Calculated properties

Crystal & Case & Functional & Remark & Computed electronic band gap (counting any defect levels) [eV] \\
\hline
zinc blende GaN with Dy on 16.7% of the cation sites & stress-free, one quasi-random Ga40Dy8N48 cell & LDA & the same calculation in HSE06 missed its lab check; 4f levels left out & 1.97 \\